amorphous Al₂O₃ surface bearing 7.2 OH groups per nm², reaction O-H* + Ru(EtCp)2 → O-Ru(EtCp)* + EtCpH (Ru(EtCp)2 = bis(ethylcyclopentadienyl)ruthenium) at a full inhibitor layer of acetic acid (bound by AcOH + OH* → C2H3O2* + H2O; 5.4 per nm²), less one molecule per cell,, 1.11 nm² supercell, gas pressure 10 Pa
functional: transition-state theory on HSE06-D3(BJ)//r2SCAN+rVV10
remark: not checked against measurements; from a constrained structure, not a true saddle; one patch of a glass that a learned potential made; the reference layer relaxed to a lower form; the slab has a lower form; with estimated vibrations
Arrhenius activation energy of the surface reaction starting from the adsorbed state at 250 °C: 2.83 eV
log10 of the surface reaction rate constant relative to the adsorbed state, k in s⁻¹, T = 250 °C: -15.4
log10 of the rate constant of the reverse reaction in s⁻¹ at 250 °C: 7.6
log10 of the reaction probability at 250 °C: -25.7